Formula & Symmetry & Method & Remark & Result \\
\hline
monoclinic VS3(1 0 -1) slab & P2_1/m, #11 & r²SCAN+D4 & - & surface energy 0.37 J/m² \\
orthorhombic ScSbO3 & Pmmn, #59 & G0W0 with the Bethe-Salpeter equation (from r²SCAN) & estimated for the indirect exciton, with the direct one at 3.62 eV & calculated optical gap by G0W0 and the Bethe-Salpeter equation 3.45 eV \\